{"compound": "K2V3MoF12", "space_group": "R-3m", "method": "r²SCAN+U", "magnetic polarization J [T]": 0.42, "electron spin polarisation at ε_F [%]": 100}